First-principles data

Niobium-site vanadium in trigonal Nb2C (space group P-3m1) (1 out of 18) was studied in MACE-MPA-0 (machine-learned potential), where its substitution energy E_sub equals 0.26 eV.
Within DFT-LDA, gallium-site cadmium in tetragonal GaAlZnSe4 (space group I-4) (1 out of 5) (remark: doubtful: it includes the strain energy of another functional's geometry) is found to have a substitution energy E_sub of 1.39 eV.
Within GGA-PBEsol, tantalum-site tungsten in monoclinic TaTiSi4 (space group C2) (1 out of 5) is found to have a substitution energy E_sub of 1.21 eV.
Arsenic-site cadmium in monoclinic LaBa3As2 (space group C2/m) (1 out of 10) was studied in PET-OMat-S (machine-learned potential), where its substitution energy E_sub equals 2.54 eV.
Tantalum-site zirconium in monoclinic NbTaO5 (space group Pm) (1 out of 4) was studied in revPBE (remark: doubtful), where its substitution energy E_sub equals 0.60 eV.
Within rVV10, germanium-site gallium (site 2 of 2) in trigonal ScGe2SbTe5 (space group P3m1) (1 out of 8) is found to have a substitution energy E_sub of -0.14 eV.
Hafnium-site titanium (site 2 of 2) in orthorhombic ZrHf3O8 (space group Pmm2) (1 out of 6) was studied in GGA-PBEsol (remark: doubtful), where its substitution energy E_sub equals 1.76 eV.
Within r²SCAN, Ge substituting for Sb in InAlNSb (space group R3m) (1 in 7) is found to have a substitution energy E_sub of 0.16 eV.
Within DFT-LDA, selenium-site arsenic (next to 3 Nb) in hexagonal MoNbSe4 (space group P-6m2) (1 out of 16) (remark: doubtful: it includes the strain energy of another functional's geometry) is found to have a substitution energy E_sub of 1.65 eV.
Within GGA-PBEsol, oxygen-site fluorine (4-fold site) in tetragonal TaGaSr2O6 (space group I4/m) (1 out of 18) is found to have a substitution energy E_sub of 1.56 eV.
Carbon-site phosphorus in orthorhombic LiC (space group Immm) (1 out of 16) was studied in MACE-MPA-0+D3(BJ) (machine-learned potential), where its substitution energy E_sub equals 0.68 eV.
Mo substituting for Ta in TaNb3C4 (space group Pmm2) (1 in 4) was studied in GGA-PBEsol, where its substitution energy E_sub equals 1.14 eV.